First-principles data

magnesium grain-boundary diffusion along the CSL Σ5 (310)[001] symmetric tilt boundary in face-centred cubic rhodium was studied in r2SCAN (remark: this method missed its lab check), where its migration barrier of the pair of substitutional Mg and a vacancy on Rh sites (along [1-30]) equals 1.34 eV and its migration barrier of the Mg interstitial or interstitialcy (along [1-30]) equals 0.94 eV.